Simulation summary

crystal & symmetry & case & method & remark & result \\
\hline
OH-terminated amorphous HfO2 (6.7 OH nm⁻²) & - & surface Hf atom (bonded to 6 O, and to Br of the adsorbate; 3.1 Å below the adsorbate-free surface's top heavy atom) beside reacted SiBr4 (split into Br3Si (on O) and Br (on Hf)), 0.84 nm⁻² coverage & HSE06 ΔSCF on r²SCAN+rVV10 geometries & its lab check passed, but had no case like this; one small patch, and a learned potential made the glass; its calibration, in a metal, may not carry over; other products may be lower; less sure for a transition metal in a compound & core-level Hf 4f7/2 binding energy (from the vacuum level of the adsorbate-free surface, calibrated to one measured line) 21.08 eV \\
amorphous Al2O3 film on amorphous InGa3Zn2O8 & - & Al atom (bonded to 4 O at 1.74 to 1.81 Å; 2.2 Å from the defect's centre; 0.2 Å into the amorphous InGa3Zn2O8 from the interface) at an O vacancy (charge +2; 0.2 Å into the amorphous InGa3Zn2O8 from the interface) in a stack & r²SCAN ΔSCF on HSE06 geometries & atoms' shifts narrowly missed their lab check; one small model of the interface; includes a wider rearrangement of the stack; the frozen core made Al's shifts 12% off in test molecules; includes this model's interface dipole & core-level Al 2p binding-energy shift (relative to the mean line inside the amorphous Al2O3 without the defect) 0.26 eV \\
a-Ga-Zn-O (cation ratio Ga:Zn = 2:1) & - & Ga atom (bonded to 4 O at 1.80 to 1.93 Å), sample 7, generated by quenching, no defect introduced & HSE06 on r²SCAN geometries & such values missed their lab check; a learned potential made the glass & quadrupole coupling C_Q of ⁷¹Ga -18.3 MHz \\
c-In2O3 & - & (Ge_In–Zn_In) defect complex, charge +1, spin 1/2, on the In site with 6 O at a mean 2.18 Å and the In site with 6 O at a mean 2.19 Å, about C1 symmetry, nucleus: In with 6 O at 2.16 to 2.26 Å, 2.26 Å from the atom with the most spin & r²SCAN on HSE06 geometries & a lower, rearranged state exists; the isotropic part lacks core polarization & isotropic ¹¹⁵In hyperfine coupling a -88.5 MHz; axial ¹¹⁵In hyperfine coupling b (A∥ = a + 2b) -0.74 MHz \\
Si substituting for Hf near the interface of orthorhombic-phase Hf0.5Zr0.5O2(100) on amorphous SiO2 & - & 0.1 Å from interface 1 in a-SiO2, coordinated by 6 O & r2SCAN meta-GGA & one site in one model; includes a wider rearrangement of the stack; not converged with the cell's size; the same calculation in HSE06 missed its lab check & transition level above valence band of orthorhombic Hf0.5Zr0.5O2 (0/-2) 4.24 eV \\
corundum (Al2O3) & - & As_Al, spin-polarized, total moment 1 μB at charge state -1 and 0 μB at charge state -2 & HISS & such values missed their lab check & relaxation energy (charge -1, from the geometry of charge -2) 1.81 eV; Huang Rhys factor (charge -1, from the geometry of charge -2) 38; effective phonon energy (charge -1, along the -1/-2 configuration coordinate) 41 meV; relaxation energy (charge -2, from the geometry of charge -1) 1.57 eV; Huang Rhys factor (charge -2, from the geometry of charge -1) 35; effective phonon energy (charge -2, along the -1/-2 configuration coordinate) 38 meV \\
O(2×2)/Ru(0001) surface with hcp-site O at 1/4 ML coverage & - & C atom (bonded to H, 2 C and Mo, and to Ru of the surface) of intact adsorbed Mo(C6H6)2, 0.99 nm⁻² coverage & r²SCAN+rVV10 & partly dissociated, with a bond stretched by over 18%; at best metastable, as a reacted form is lower; a bond of the surface opens & bond length C-H 1.16 Å; shortest bond length C-C 1.44 Å; longest bond length C-C 1.45 Å; bond length C-Mo 2.20 Å; bond length C-Ru (to the surface) 2.45 Å; height above the adsorbate-free surface's top heavy atom 1.4 Å \\
complex of one oxygen vacancy and 2 hydrogen atoms near the interface of Si4O5N2 on Si(001) & - & z = 4.7 Å into amorphous Si4O5N2, with z = 0 at interface 1 & HISS & one site in one model; one charge is only metastable; the passivant doesn't stay bonded at the defect; the defect moves or rebonds away from this site; its rebonding leaves an atom further out short of a bond; the same calculation in HSE06 missed its lab check & transition level above valence band of Si (+4/+3) -0.95 eV; transition level above valence band of Si (+3/+2) -0.06 eV \\
bare Re(0001) substrate & - & ordered monolayer of the thiol C4H10S (R-SH → RS* + ½ H2, R = butyl), packing density 4.36 molecules/nm², 2 per supercell & rev-vdW-DF2 & this kind of calculation missed its lab check; such tilts were far too large & mean tilt of the tails from the surface normal 41.5 degrees \\
Ni2Al3 & P-3m1, No. 164 & free-standing wire, 0.66 nm across and running along [2-1-10],, 10 atoms per unit cell, composition Al6Ni4 & r2SCAN meta-GGA & - & mean change in bond length on relaxing from the ideal cut -2.1 %; largest distance between nuclei across the wire 5.6 Å \\
Si(100)(2×1) with two H atoms per dimer (one on each Si) & - & etch step Br2(g) → Br (held as an anion, near the surface but with no covalent bond to it) + Br (on a further Si and its neighbour Si), with the surface's Si-Si parted (the first reaction of Br2 near the Si-Si dimer bond of (*Si)2(*SiH)SiBr), supercell cross-section 1.18 nm² & r²SCAN+rVV10 & its k-points omit Γ, so the gap may be too wide & highest occupied level of the slab (before the step, relative to vacuum) -5.46 eV; lowest unoccupied level of the slab (before the step, relative to vacuum) -3.78 eV \\
amorphous indium gallium zinc oxide with an atomic ratio of In:Ga:Zn = 2:3:1 & - & In atom (bonded to 6 O; 3.97 Å from the defect) at an O vacancy (charge +2; the missing O was bonded to 2 In and 2 Ga; nearest metals Ga at 2.2 Å, In at 2.4 Å, In at 2.5 Å, Ga at 3.0 Å and Ga at 3.3 Å) & LAK on r²SCAN geometries & such values missed their lab check, which had only other elements; a learned potential made the glass & quadrupole coupling C_Q of ¹¹⁵In -218 MHz \\